According to DFT (LDA), VFeCoNi (space group Pmmm) (on the lattice of VRuCoNi) (remark: doubtful) has a mL (most magnetic element) of 0.052 μB.

According to SOGGA, Fe2MgMnN (space group P4/mmm, tetragonal) has a mL (most magnetic element) of 0.032 μB, a polycrystalline Poisson's ratio ν (Hill average) of 0.266, an isotropic aggregate VP of 7.404 km/s, an aggregate shear-wave velocity VS of 4.183 km/s and a θD from the mean sound velocity of 629.8 K.

According to WC, CsCl-type MnPd (+2.4% isotropic strain within the (001) plane) (remark: not the ground state) has a mL (most magnetic element) of 0.014 μB and a direction-averaged in-plane stress σip (positive for tension) of 1.117 GPa.

At the DFT (LDA) level, AlCoRu (space group I4mm, tetragonal) shows a mL (most magnetic element) of 0.035 μB.

According to DFT-PBEsol, Co3Ni (space group P-6m2, hexagonal) has a mL (most magnetic element) of 0.068 μB.

At the DFT-PBEsol level, CoPt3 (space group Pm-3m, cubic) ([001] axis strained by +1%, remaining dimensions unchanged) shows a mL (most magnetic element) of 0.058 μB, a strain energy Es of 1.633 meV/atom and an axial stress under uniaxial loading (tensile positive) of 3.638 GPa.

At the DFT-PBEsol level, AgCo (space group R-3m, rhombohedral) (+1.6% isotropic strain within the (0001) plane) shows a mL (most magnetic element) of 0.103 μB, a strain energy Es of 6.883 meV/atom and a direction-averaged in-plane stress σip (positive for tension) of 4.905 GPa.

At the DFT-PBEsol level, WFe2Ni (space group P4/mmm) (-0.8% biaxial strain in the (001) plane) shows a mL (most magnetic element) of 0.035 μB, a strain energy Es of 1.490 meV/atom and a direction-averaged in-plane stress σip (positive for tension) of -2.941 GPa.

At the DFT (r2SCAN) level, Co4Ga (space group I4/m, tetragonal) (-3.6% biaxial strain parallel to (001), zero out-of-plane strain) (remark: doubtful) shows a mL (most magnetic element) of 0.061 μB, a strain energy Es of 39.77 meV/atom and a direction-averaged in-plane stress σip (positive for tension) of -17.13 GPa.

At the DFT-PBEsol level, MnRhCoGe (space group F-43m) (+2% uniaxial strain along [111], other dimensions held) shows a mL (most magnetic element) of 0.023 μB, a strain energy Es of 5.091 meV/atom and an axial stress under uniaxial loading (tensile positive) of 6.527 GPa.

At the DFT-PBEsol level, Fe3Al (space group Fm-3m) (-2% biaxial strain in the (111) plane) shows a mL (most magnetic element) of 0.048 μB, a strain energy Es of 13.21 meV/atom and a direction-averaged in-plane stress σip (positive for tension) of -9.295 GPa.

According to DFT-PBEsol, AlCo3 (space group Pm-3m) has a mL (most magnetic element) of 0.083 μB.

At the DFT (LDA) level, AgFePt2 (space group P4/mmm, tetragonal) (in the unit cell of FePt2Zn) shows a mL (most magnetic element) of 0.063 μB.

At the DFT-PBEsol level, Co3Ru (space group P-6m2, hexagonal) shows a mL (most magnetic element) of 0.066 μB.

At the DFT (r2SCAN) level, Ni7Sn (space group P-6m2, hexagonal) (remark: doubtful) shows a mL (most magnetic element) of 0.043 μB.

At the DFT (r2SCAN) level, CrFeIr2 (space group Pmmm, orthorhombic) (+2% isotropic strain within the (001) plane) (remark: doubtful) shows a mL (most magnetic element) of 0.083 μB, a strain energy Es of 24.04 meV/atom and a direction-averaged in-plane stress σip (positive for tension) of 10.39 GPa.

At the DFT (LDA) level, GaMn2Ta (space group P4/mmm, tetragonal) (+3.6% isotropic strain within the (001) plane) shows a mL (most magnetic element) of 0.056 μB, a strain energy Es of 31.85 meV/atom and a direction-averaged in-plane stress σip (positive for tension) of 11.18 GPa.

At the DFT (r2SCAN) level, FeNi2Ga (space group P4/mmm) (at 2.5 GPa) (remark: doubtful) shows a mL (most magnetic element) of 0.046 μB.

At the DFT-PBEsol level, CoPd (space group Pmma, orthorhombic) (+3% biaxial strain parallel to (001), zero out-of-plane strain) shows a mL (most magnetic element) of 0.108 μB, a strain energy Es of 31.75 meV/atom and a direction-averaged in-plane stress σip (positive for tension) of 12.32 GPa.

At the DFT-PBEsol level, CoPd2Ti (space group P4/mmm, tetragonal) (in the unit cell of HfPd2Co) shows a mL (most magnetic element) of 0.064 μB.

According to DFT (LDA), CoNi7 (space group P-6m2, hexagonal) has a mL (most magnetic element) of 0.082 μB, a polycrystalline Poisson's ratio ν (Hill average) of 0.330, an isotropic aggregate VP of 6.306 km/s, an aggregate shear-wave velocity VS of 3.177 km/s and a θD from the mean sound velocity of 491.2 K.

At the DFT (r2SCAN) level, Co2RbSe2 (space group I4/mmm, tetragonal) (in the unit cell of CsCo2Se2) (remark: doubtful) shows a mL (most magnetic element) of 0.100 μB.

At the DFT (r2SCAN) level, AlB4Mn2W (space group Pmmm, orthorhombic) (remark: doubtful) shows a mL (most magnetic element) of 0.005 μB.

At the DFT (r2SCAN) level, B2Fe2Pd (space group P4/mbm, tetragonal) (remark: doubtful) shows a mL (most magnetic element) of 0.047 μB.